Computed values

DFT-r2SCAN run on As substituting for Si at the Σ5 (310)[001] symmetric tilt grain boundary in fluorite NiSi2, substituting for Si 0.9 Å from the boundary plane, one solute atom per 0.92 nm² (remark: not checked against measurements) finished: solute segregation energy, referenced to a substitutional site in bulk NiSi2 (negative values favour segregation) = -0.44 eV
DFT-r2SCAN run on Si substituting for Ni at the metastable form of the coincidence interface of Si-terminated NiSi2(111) with N-terminated TiN(111), substituting on the most open Ni site, one antisite atom per 0.88 nm², matched at 7:12 surface cells, rotated by 10.9°, TiN strained by -2.8% and -2.8% (remark: not checked against measurements; an idealized interface, with no sites tried inside the TiN; the clean interface may be only metastable) finished: solute segregation energy, referenced to a substitutional site in bulk NiSi2 (negative values favour segregation) = -1.48 eV